First-principles data

DFT-r2SCAN run on Sn6Ru4Ca (space group I-42m, No. 121) finished: volume = 21 Å³ per atom
DFT-r2SCAN run on MnSc6Sb2 (space group P-62m, No. 189) finished: reflectance (450 nm) = 35 %, reflectance (550 nm) = 41 %, reflectance (633 nm) = 46 %, reflectance (650 nm) = 46 %
r²SCAN+rVV10 run on ZnBa2SbTe5 (space group Cmc21, No. 36) finished: mean Bader charge (Ba) = 1.40 e, mean Bader charge (Zn) = 0.52 e, mean Bader charge (Sb) = 0.54 e, mean Bader charge (Te) = -0.77 e
DFT-r2SCAN run on Zn5AuCa2 (space group Cmcm, No. 63) finished: unscreened plasma energy of free electrons = 4.41 eV, least unscreened plasma energy over polarisations = 3.57 eV, lowest plasmon = 11.04 eV, plasmonic quality −ε1/ε2 at 633 nm = 1.0, sunlight absorbed by an opaque piece = 25 %, daylight through a 10 nm film = 28 %
DFT-r2SCAN run on Co5ZnAl2B2 (space group P4/mbm) finished: volume = 10 Å³ per atom
r²SCAN+U run on Fe3O4 (space group Cmcm) finished: elastic constant (C44) = 77.9 GPa, elastic constant (C55) = 47.4 GPa, elastic constant (C66) = 72.0 GPa
DFT-r2SCAN run on HgAg2SiSeS3 (space group Cm, No. 8) finished: mean Bader charge (Ag) = 0.43 e, mean Bader charge (Hg) = 0.58 e, mean Bader charge (Si) = 2.55 e, mean Bader charge (Se) = -0.82 e, mean Bader charge (S) = -1.06 e
r²SCAN+rVV10 run on RbNpCl4 (space group C2/c) finished: site moments (Np) = 3.70 μB
DFT-r2SCAN run on ZrHf2C2 (space group R-3m, No. 166) finished: mean interband ε2 from 800 to 2500 nm = 22
DFT-r2SCAN run on AlNaF5 (space group C2/c, No. 15) finished: magnetisation = 0.13 T
DFT-r2SCAN run on Gd5Lu3O12 (space group I212121) finished: bulk over shear modulus = 2.33, longitudinal sound speed = 5.29 km/s, transverse sound speed = 2.76 km/s, mean sound speed = 3.09 km/s, Debye temperature = 373 K, minimum lattice thermal conductivity = 0.99 W/(m K)
DFT-r2SCAN run on Sn6Nb6Zr (space group P6/mmm, No. 191) finished: interband ε2 (0.5 eV) = 48, interband ε2 (0.75 eV) = 50, interband ε2 (1 eV) = 37, interband ε2 (1.25 eV) = 30, interband ε2 (1.5 eV) = 29, interband ε2 (2 eV) = 21
r²SCAN+rVV10 run on AgSrSb (space group P21/m, No. 11) finished: mean Bader charge (Sr) = 1.38 e, mean Bader charge (Ag) = -0.24 e, mean Bader charge (Sb) = -1.14 e
r²SCAN+rVV10 run on C18H14Cl2PdS2 (space group P-1, No. 2) finished: mean Bader basin volume (Pd) = 18.1 Å³, mean Bader basin volume (C) = 11.4 Å³, mean Bader basin volume (H) = 6.5 Å³, mean Bader basin volume (S) = 19.2 Å³, mean Bader basin volume (Cl) = 31.6 Å³
DFT-r2SCAN run on NaScP2O7 (space group P21/c) finished: electron density of states mass = 14 m_e, effective density of conduction states at 300 K = 1.3e+21 per cm³, distance to the next conduction band = 0.00 eV, hole mass = 3.8 m_e, hole density of states mass = 3.7 m_e, effective density of valence states at 300 K = 1.8e+20 per cm³
r²SCAN+rVV10 run on PuLi2RbBr6 (space group R3, No. 146) finished: net magnetic moment = 0.5 μB per atom